rev-vdW-DF2 run on adsorbed CH₃CHI on Ru(0001) with preadsorbed CO at 9.8 per nm², in-plane cell area 1.02 nm² (remark: this method missed its lab check on clean surfaces; an adsorbed state may be short-lived) finished: formation energy taking CH₄(g), HI(g) and H₂(g) as reference states = 1.13 eV, shift in adsorption energy vs. the clean surface (positive if weaker) = -0.75 eV